First-principles data

| Compound | Space group | System | Functional | Result |
|---|---|---|---|---|
| ScCuOS | P4/nmm | (100) surface, 3.6 Å film | HISS | calculated bandgap energy 2.8 eV |
| CuCd2InS4 | I-42m | - | r²SCAN | effective mass of electrons 0.11 m_e |
| (110) cubic intermetallic RhCoAl₂ surface | Fm-3m, cubic | slab thickness = 8.2 Å | r²SCAN | average nearest-neighbor distance 2.466 angstrom; distance between the top and bottom atomic planes of the slab 6.304 angstrom; minimum atomic pair distance r_min 2.415 angstrom |
| NiAs-type titanium monosulphide | - | - | OFR2 | mean density of states in a window of roughly ±0.4 eV centred on EF 0.626 states/eV per atom |